otherwise clean Si(001)-2×1, strained by +3.0% in its plane, reaction BH2* → BH* + H* (decomposition of an adsorbed fragment; the group's H moves to a surface Si atom that is three or more bonds from its site, and its B atom bonds to a surface Si atom that is two bonds from its site) at the two atoms of one dimer (Si-BH2 and Si-H), 2.51 nm² cell
functional: transition-state theory on r²SCAN+rVV10
remark: this method missed its lab check on barriers; a bare dimer is flat rather than buckled in some state; a spin crossing wasn't calculated; on this stretched face a flat dimer may be lower; the surface rearranged as it relaxed
log10[k(400 °C)/s⁻¹]: -0.1
log10[k(600 °C)/s⁻¹]: 3.0
log10[k(800 °C)/s⁻¹]: 4.9
log10[k(1000 °C)/s⁻¹]: 6.3

α-quartz SiO2(0001) with 9.7 geminal silanols per nm², reaction O-H* + HfCl4 → O-HfCl3* + HCl (first ligand exchange), A = 1.44 nm² per surface cell
functional: transition-state theory on rev-vdW-DF2//r²SCAN+rVV10
remark: r2SCAN+rVV10 missed its lab check on barriers; a higher saddle may lie on the way; the products lie above the transition state
log10[k(300 °C)/s⁻¹], starting from the adsorbed state: 8.1
log10[k(400 °C)/s⁻¹], starting from the adsorbed state: 8.8

adsorbate-free Si(001)-(2×1), reaction Si3H8(g) → SiH(SiH3)2* + H* (dissociative adsorption; SiH(SiH3)2 goes to the Ge atom and H to the Si atom) at the two atoms of one dimer (bare Si and bare Ge), A = 2.36 nm² per surface cell
functional: transition-state theory on r²SCAN+rVV10
remark: this method missed its lab check on barriers
log10[k(800 °C)/s⁻¹], starting from the adsorbed state: 10.5
log10[k(1000 °C)/s⁻¹], starting from the adsorbed state: 10.7